Simulation summary

1. tetragonal (P42/nmc) ZrO2 with Mn on 6.25% of the cation sites and compensating vacancies on 3.12% of the O sites, stress-free, one quasi-random Zr30Mn2O62 cell: DFT (PBEsol) (remark: not checked against measurements) mean optical dielectric constant 5.58
2. β-Si3N4 (0001) with surface densities of 6.0 nm⁻² for NH2 and 6.0 nm⁻² for NH, N atom (in C6H18N3Sn; bonded to 2 C and Sn; accepting an H bond from N; one of 3 alike) of the adsorbed product of the step N-H* + Sn(NMe2)4 → N-Sn(NMe2)3* + HNMe2, coverage 0.67 per nm²: r2SCAN on r2SCAN+rVV10 geometries (remark: the product may have lower forms) Bader charge on N in the ground state -1.29 e, net Bader charge of the core-ionized nitrogen atom, core-hole charge included -1.20 e, ΔN_Bader of the adsorbate (core-hole state minus ground state, overestimates charge transfer) 0.17, range (max − min) of N 1s shifts over like atoms in the initial-state approximation 0.32 eV
3. gas-phase ion-pair formation e⁻ + WCp(CO) → WCp⁻ + CO⁺ + e⁻: B2GP-PLYP-D3(BJ)//ωB97X-D3(BJ) (remark: not checked against measurements; a ground state's spin is unsure; spin-contaminated) thermochemical threshold at 0 K 15.59 eV
4. migration of the Cl atom deeper into RuAl at its Al-terminated (100) surface, 1.4 Cl atoms/nm², from its most stable site on the surface to that up to 2.15 Å deep: RPBE + harmonic transition-state theory on rescaled rev-vdW-DF2 geometries and vibrations (remark: not checked against measurements; a lower route may have been missed; the saddle leads to a state with a displaced host atom) base-10 logarithm of the rate constant in s⁻¹ at 200 °C -71.2, base-10 logarithm of the rate constant in s⁻¹ at 300 °C -56.8, base-10 logarithm of the rate constant in s⁻¹ at 400 °C -46.6
5. amorphous In-Ga-Zn oxide (In:Ga:Zn = 3:1:1), In atom (neighbours O at 2.05, 2.11, 2.14, 2.15 and 2.38 Å; nearest metal In at 3.25 Å; 5.52 Å from the defect) at an O vacancy (charge +1; the missing O was bonded to 4 In; nearest metals In at 2.2 Å, In at 2.2 Å, In at 2.3 Å, In at 2.3 Å and Ga at 3.8 Å): LAK on r2SCAN geometries (remark: not checked against measurements; a learned potential made the glass; it may ionize in a larger cell; the isotropic part lacks core polarization; this form is never the stable one in HSE06) A_iso(¹¹⁵In) 66.4 MHz, smallest-magnitude principal value of the ¹¹⁵In hyperfine tensor 64.2 MHz, second-strongest principal hyperfine coupling to the indium-115 nucleus 64.4 MHz, strongest principal hyperfine coupling to the indium-115 nucleus 70.5 MHz
6. elementary step Ti(CH3)(NH2)Cl3* → Ti(CH3)Cl3* + NH2* on TiN(100) with mixed N/Ti termination: rev-vdW-DF2 (remark: this method puts whole depositions too far uphill) reaction energy relative to isolated adsorbed species, without coadsorbate interactions 0.21 eV
7. bare Mo(110), reaction Ru(tmm)(CO)3 → Ru(tmm)(CO)2* + CO* (Ru(tmm)(CO)3 = tricarbonyl(trimethylenemethane)ruthenium) at a full inhibitor layer of butylphosphonic acid (bound by BuPO3H2 → PC4H10O3* + ½ H2; 5.9 per nm²), less one molecule per cell,, 1.54 nm² cell, gas at 10 Pa: transition-state theory on rev-vdW-DF2//r2SCAN+rVV10 (remark: not checked against measurements; a structure isn't fully relaxed; from a constrained structure, not a true saddle; the inhibitors move aside, over an unknown barrier; the reference layer relaxed to a lower form; with estimated vibrations) log10 of the rate constant from the adsorbed state in s⁻¹ at 250 °C -57.5
8. gas-phase ion-pair formation e⁻ + GaCl2(NHtBu) → GaCl(NHtBu)⁺ + Cl⁻ + e⁻: B2GP-PLYP-D3(BJ)//ωB97X-D3(BJ) (remark: not checked against measurements) thermochemical threshold at 0 K 7.69 eV
9. HCl on clean anatase TiO2(001), coverage 0.78 per nm², intact: r2SCAN+rVV10 (remark: the real surface's reconstruction is left out; at best metastable, as a reacted form is lower in r2SCAN+rVV10; a bond of the surface opens) adsorbate charge state from Bader charge analysis (net charge, electron gain negative) 0.05 e, vacuum level shift upon adsorption -0.05 eV
10. the gas-phase reaction Zr(OtBu)4 + HF → ZrF(OtBu)3 + tBuOH: PBE0-D3(BJ) modulus of the imaginary harmonic frequency of the transition structure 130 1/cm, interatomic distance between fluorine and hydrogen in the transition state, for the bond that breaks 1.059 Å, interatomic distance between zirconium and oxygen in the transition state, for the bond that breaks 2.091 Å, d(O-H) of the forming bond in the transition state 1.305 Å, d(Zr-F) of the forming bond in the transition state 2.402 Å
11. the reaction HCl* → Cl* + H* on Si-terminated TaSi2(10-12): harmonic transition-state theory on r2SCAN+rVV10//rev-vdW-DF2 (remark: the same calculation in rev-vdW-DF2 missed its lab check on barriers) base-10 logarithm of the forward reaction rate constant in s⁻¹ at 200 °C 11.2, base-10 logarithm of the forward reaction rate constant in s⁻¹ at 300 °C 11.3, base-10 logarithm of the forward reaction rate constant in s⁻¹ at 400 °C 11.3, log10(k_rev/s⁻¹) at 300 °C, per site at unit coverages -1.6, log10 of the fraction of gas-phase collisions with the surface that lead to reaction at 300 °C -0.8
12. Si-O bond breaking by HF(aq) in SiO2 modeled as a Si(OSiH3)2(OH)-OSiH3 cluster, 3 further explicit waters, etchant at 1 mol/L, associative path: DLPNO-CCSD(T)/CBS//B3LYP-D4 plus ωB97M-V/SMD solvation (remark: this method missed its lab check) effective activation Gibbs energy at 25 °C (maximum rise above the lowest preceding minimum, reactants included) 72.9 kJ mol⁻¹, log10 of the reaction rate per bond in 1/s from the Eyring equation at 25 °C with 1 M etchant 0.0
13. gas-phase dissociative ionization e⁻ + Ir(Me-amd)(C2H4) → Ir(C2H4) + Me-amd⁺ (rearranged) + 2 e⁻, Me-amd: N,N'-dimethylacetamidinato: r2SCAN-D4//ωB97X-D3(BJ) (remark: not checked against measurements) thermochemical threshold at 0 K 11.83 eV
14. 4-formula-unit perovskite SrTiO3 cell containing 1 Ga and 1 Ta in place of Ti atoms, lowest arrangement found, stress-free, space group P4, pseudocubic axes a ≤ b ≤ c: DFT (PBEsol) (remark: not checked against measurements; functionals disagree on whether it's polar; omits the quantum motion that keeps real SrTiO3 non-polar; includes local shifts around the defects) average a-axis polar displacement of titanium atoms 0.000 Å, mean polar displacement Δ_Ti along b 0.000 Å, average polar displacement of Ti along c 0.069 Å
15. Si (elemental silicon), Os interstitial, charge 0, spin 1, about Td symmetry, nucleus: Si with 4 Si at 2.35 to 2.36 Å, 8.17 Å from the atom with the most spin, mean of 12 alike: r2SCAN on HSE06 geometries integrated spin magnetization in the atom's Voronoi volume 0.004 electrons
16. V_O near the a-SiO2/a-InGaZnO4 interface, model 2, 0.5 Å into the amorphous InGaZnO4 from interface 2, total charge +2, reaction: H in the O vacancy + H on a nearby anion → the vacancy + H2: r2SCAN + harmonic transition-state theory (remark: one path at one site in one model; an end point may not be fully relaxed; more than one step, with one saddle converged; only H's modes are counted; no tunnelling; not checked against measurements) H/D KIE for the forward step at 125 °C 3.3, H/D KIE for the forward step at 400 °C 1.9, ratio of reverse rate constants for H and D, kr(H)/kr(D), at 125 °C 1.4, ratio of reverse rate constants for H and D, kr(H)/kr(D), at 400 °C 1.4
17. wurtzite AlN with B on 8.33% of the cation sites and Y on 8.33% of the cation sites, stress-free, one quasi-random Al40B4Y4N48 cell: DFT-LDA (remark: not checked against measurements) a-axis lattice constant 3.111 Å, c-axis lattice constant 4.921 Å
18. splitting of the Ge-Ge bond by HF under aqueous conditions in the GeH(GeH3)F-GeH3 cluster representing germanium, 3 further explicit waters, etchant at 1 mol/L, associative path: r2SCAN-D4/SMD//B3LYP-D4 (remark: this method missed its lab check; the change with temperature is unreliable; ωB97M-V's barriers for Ge and SiGe are far above those from measured etch rates) log10 of the reaction rate per bond in 1/s from the Eyring equation at 80 °C with 1 M etchant -9.1
19. the aqueous equilibrium [Co(H2O)6]³⁺ ⇌ [Co(OH)(H2O)5]²⁺ + H⁺: ωB97M-V/SMD//B3LYP-D4 with 12 explicit outer waters plus a DLPNO-CCSD(T) correction found without them (remark: the same calculation in ωB97M-V/SMD missed its lab check; the method's mean absolute error on like measurements is 1.9 log units) acid dissociation exponent at 25 °C -2.1
20. interstitial H in non-crystalline In-Zn oxide of metal ratio In:Zn = 2:1, charge -1, with H bonded to Zn at 1.64 Å, Zn at 1.75 Å, and 2.58 Å from the nearest O: r2SCAN meta-GGA (remark: a learned potential made the glass; this method's wavenumbers just missed their lab check) wavenumber of the stiffest harmonic H mode 1555 1/cm, net atomic charge of H from Bader analysis -0.42 e
21. RuSb (space group Pnma), (011) top surface, current in that plane and perpendicular to [100], single crystal with fully diffuse surfaces: r2SCAN + a Boltzmann size-effect model (remark: not checked against measurements; its bulk resistivity comes from a calculation that missed its lab check) ρ(295 K) of a square wire, w = h = 5 nm 92.0 μΩ cm, ρ(295 K) of a square wire, w = h = 10 nm 76.4 μΩ cm, ρ(295 K) of a square wire, w = h = 20 nm 69.2 μΩ cm
22. the reaction CNH* → NH* + C* on Si-terminated C54-TiSi2(111): r2SCAN+rVV10//rev-vdW-DF2 (remark: the same calculation in rev-vdW-DF2 missed its lab check; the surface itself rearranges) energy barrier for the surface reaction from the adsorbed initial state 0.57 eV
23. m-hafnium(IV) oxide, Hf-site vacancy paired with an O-site vacancy, charge -1, spin 1/2, on the O site with 3 Hf at a mean 2.08 Å, about C1 symmetry: DD-PBE0 on HSE06 geometries (remark: this charge is never the stable one) integrated spin density summed over all Hf sites -0.02 electrons, integrated spin density summed over all O sites 1.02 electrons
24. a 5-layer stack of BN in Ab Ca Ab Bc Ca stacking, sites lettered from the bottom, anions in capitals: optB86b-vdW (remark: not checked against measurements) cell parameter a (kept at the isolated-layer value) 2.510 Å, binding energy per interface between layers 25.54 meV/Å^2, electrostatic potential difference (vacuum above minus vacuum below) 291.8 mV, perpendicular 2D polarization P⊥ (positive from bottom to top) 2.584 pC/m
25. Cu2O(100) with 5.6×10¹⁴ cm⁻² bridging OH (copper native oxide model), reaction O-H* + SiMe2(NMe2)2 → O-SiMe2(NMe2)* + HNMe2 (SiMe2(NMe2)2 = bis(dimethylamino)dimethylsilane), 1.43 nm² cell, gas at 10 Pa: transition-state theory on rev-vdW-DF2//r2SCAN+rVV10 (remark: this method missed its lab check on sticking probabilities) Ea(from adsorbed state, 250 °C) in the Arrhenius rate law 0.88 eV, log10 of the rate constant from the adsorbed state in s⁻¹ at 250 °C 3.7, log10 of the reverse rate constant in s⁻¹ at 250 °C -2.9, log10 of the reactive uptake coefficient at 250 °C -8.2
26. La,Ta co-doped antipolar orthorhombic Pbca ZrO2 with 6.25% La and 6.25% Ta on the cation sites, stress-free, one quasi-random Zr28La2Ta2O64 cell: r2SCAN+rVV10 Bader charge of La (average) 2.15 e, Bader charge of Zr (average) 2.69 e, Bader charge of Ta (average) 3.04 e, Bader charge of O (average) -1.34 e
27. bare alpha-Al2O3 (0001), O atom (in C2H7OSi; bonded to H and Si, and to Al of the surface) of reacted SiMe3(OH) (split into C2H7OSi (on Al and O) and CH3 (on Al)), coverage 0.73 per nm²: HSE06 ΔSCF on r2SCAN+rVV10 geometries (remark: its lab check passed, but had no case like this; other products may be lower) O 1s core ionization energy (relative to the vacuum level of the surface with no adsorbate, calibrated using one experimental peak) 539.18 eV, XPS chemical shift of O 1s from the substrate component 3.94 eV
28. amorphous multicomponent oxide with In, Ga and Zn cations in a mole ratio of 10:1:1, Ga atom (bonded to 4 O at 1.82 to 1.89 Å), defect-free, quenched sample 2: LAK on r2SCAN geometries (remark: such values missed their lab check; a learned potential made the glass) ⁷¹Ga quadrupole coupling constant (C_Q) 16.5 MHz
29. rocksalt ZnO, stress-free, space group Fm-3m, pseudocubic axes a ≤ b ≤ c: DFT (PBEsol) (remark: the relaxation didn't fully converge) a-axis lattice constant 4.267 Å, cell length b 4.267 Å, c lattice parameter 4.267 Å, cell volume per formula unit 19.42 Å3
30. SiClI* ⟶ SiCl* + I* at the Ni-terminated (100) facet of δ-phase Ni2Si (lattice constants b < a < c): harmonic transition-state theory on r2SCAN+rVV10//rev-vdW-DF2 (remark: the same calculation in rev-vdW-DF2 missed its lab check on barriers; the saddle has no imaginary mode on a rigid slab) log10(k_rev/s⁻¹) at 300 °C, per site at unit coverages 6.7
31. a-SiO2 (4.1 OH/nm²), reaction O-H* + HfI4 → O-HfI3* + HI at a full inhibitor layer of bis(dimethylamino)dimethylsilane (bound by SiMe2(NMe2)2 + H* → SiC4H12N* + C2H7N; 2.1 per nm²), less one molecule per cell,, 1.45 nm² cell: ωB97M-V//r2SCAN+rVV10 (remark: not checked against measurements; one patch of a glass that a learned potential made; the reference layer relaxed to a lower form; the separated products may be too high; the slab has a lower form) reaction energy from the separated reactants to the separated products -0.67 eV
32. CHCH2CHC on Ru(0001): optB88-vdW//rev-vdW-DF2 (remark: the same calculation in rev-vdW-DF2 missed its lab check) energy of formation from CH4(g) and H2(g) 3.18 eV